Computed values

compound & symmetry & case & method & remark & result \\
\hline
Bi$_{2}$FeAlO$_{6}$ & #146 & Fe$_{Al}^{×}$ center, 40 atoms per supercell & DFT (PBEsol) & not the ground state & net spin magnetic moment per cell 21 μB; largest local magnetic moment (spin contribution) 3.947 μB \\
cubic antiperovskite MgCNi$_{3}$ & - & S$_{C}$ center, substituted fraction x = 1/8 & DFT (PBE) & - & N(E) within ~0.4 eV of E$_{F}$ 0.600 states/eV per atom \\